Formula	Symmetry	System	Functional	Remark	Result
IrSiSe	P21/c	(001) slab, Se termination above Si, from the bulk band edges	HSE06	-	electron affinity 4.11 eV
3R-WSe2	R3m	terbium substitutional on tungsten, in the growth that favours it most	r2SCAN+rVV10 with HSE06 band edges	further charges may be stable	ΔE_f(q = +2) with the Fermi energy at the VBM 4.59 eV; ΔE_f(q = 0) with the Fermi energy at the VBM 3.65 eV; ΔE_f(q = -1) with the Fermi energy at the VBM 3.91 eV
α-As2Te3	C2/m	I on Te's site, site 4i at 0.28 0 0.34, in the growth that favours it most	r2SCAN+rVV10 with HSE06 band edges	further charges may be stable	ΔE_f(q = +1) with the Fermi energy at the VBM 0.91 eV; ΔE_f(q = 0) with the Fermi energy at the VBM 1.40 eV; ΔE_f(q = -1) with the Fermi energy at the VBM 1.77 eV
chalcopyrite MgSiAs2	I-42d	phosphorus substitutional on silicon	DD-RSH-CAM	further charges may be stable	(1+/1−) CTL above the VBM 1.63 eV; (1+/1−) CTL below the CBM 0.30 eV